Calculated properties

Calculations on Ca2LaIn9 (I4/mmm) with SevenNet-l3i5 (machine-learned potential) yield an enthalpy of formation of -0.40 eV per atom.
With rev-vdW-DF2, we obtain for Se2 Sn1 Te2 Zr1 (P3̄m1) a volume of 28.9 A^3/atom.
With DFT (LDA), we obtain for ordered Mg₀.₅Zn₀.₅O (I4̄2d) (+1.5% isotropic strain within the (001) plane) a volume of 11.6 A^3/atom.
With HSEsol, we obtain for Co1 Mo1 Ru3 Ti3 (P4mm) (remark: doubtful) a volume of 13.8 A^3/atom.